Calculated properties

| crystal | symmetry | case | method | result |
|---|---|---|---|---|
| Mo₂NbSe₄Te₂ | P3m1 | - | r2SCAN+D3(BJ) | net magnetic moment μ 0.10 μB per atom |
| Mg₇SnS₆Se₂ | P3m1 | - | PET-MAD-S 1.6 (machine-learned potential) | ΔEf -1.42 eV per atom |
| TaAu₂Se | R3̄m | - | PBEsol | elastic modulus C13 135.0 GPa; elastic modulus C33 173.9 GPa; elastic modulus C44 59.32 GPa; ν_VRH 0.398; longitudinal sound velocity vl (polycrystalline) 3.330 km s⁻¹; polycrystalline transverse sound velocity 1.372 km s⁻¹ |
| GaZr₄Si | I422 | under 1.5 GPa pressure | HSE06 | electronic DOS in a window of about ±0.2 eV centered on the Fermi energy 0.584 states/eV per atom |